HfCl4 adsorbed on amorphous WO$_{3}$ with an OH density of 4.1 nm⁻², as a model of native W oxide (A = 1.46 nm² per cell) was studied in r²SCAN+rVV10 (remark: one patch of a glass that a learned potential made), where its change in the cell's dipole moment on adsorption (positive if its positive end points outward) equals -0.94 e Å, its ΔZPE for adsorption equals 0.01 eV and its entropy change on adsorption (harmonic approximation, 250 °C, 1 bar) equals -180 J/(mol K).
Within RPBE//r²SCAN+rVV10, the removal of one surface atom as PtCl2(g) on initially clean Pt(110) after adsorption of 2.3 Cl atoms per nm² (surface area of 0.87 nm² per cell) (remark: not checked against measurements; an upper bound; its electronic state is in doubt; r2SCAN+rVV10's magnetism here may be an artefact) is found to have a removal energy of the most easily removed site found, with surface species providing any ligands of 3.40 eV.